First-principles data

According to DD-r2SCAN, a zirconium-for-aluminum substitution adjacent to a vacancy on the nitrogen sublattice in wurtzite AlN (P63mc) (in its lowest form at each charge) (remark: not checked against measurements) has a lowest diagonal component of the elastic dipole tensor in its principal axes, for charge state +1 and a Fermi level at the valence band edge (positive if it swells the crystal) of 3.8 eV, an intermediate principal value of the elastic dipole tensor (positive = expansive) for charge state +1, Fermi level at the VBM of 7.0 eV and a maximum eigenvalue of the elastic dipole tensor P_ij for q = +1 and E_F = E_VBM (positive = expansive) of 12.3 eV.
According to a collision-limit estimate on r2SCAN-D4//PBE0-D3(BJ), the gas-phase reaction SeH(OSiMe3) → SeH + OSiMe3 (remark: not checked against measurements) has a log10 of an upper bound on the high-pressure rate constant in s⁻¹ at 200 °C of -9.5, a log10 of an upper bound on the high-pressure rate constant in s⁻¹ at 300 °C of -4.8 and a log10 of an upper bound on the high-pressure rate constant in s⁻¹ at 400 °C of -1.5.
At the LDA on r2SCAN+rVV10 geometries level, a free-standing (111) film of 3 cation layers cut from cubic (Fm-3m) ZrO2 (bare, held to its symmetry) (remark: not checked against measurements) shows a polymorph energy of the bulk from which the slab was cut, measured from the monoclinic (P21/c) bulk of 94.9 meV per cation.
At the rev-vdW-DF2 level, the atomic O adsorbate on the W(110) slab (1.8 O atoms/nm², most stable site) (remark: this method missed its lab check on pure metals) shows a binding energy of O on the surface with respect to gaseous H2O − H2 (negative when exothermic) of -1.95 eV.